[r2SCAN meta-GGA] YSc4S4 in C2/m, monoclinic: permittivity at 633 nm (ε1) = -10, permittivity at 633 nm (ε2) = 10